Zr3AlC2 MAX phase (space group P63/mmc), Sb substituting for Zr (6-fold site), 1 in 18
functional: MS0
density of electronic states g(E) within roughly 0.4 eV on either side of the Fermi level: 0.323 states/eV per atom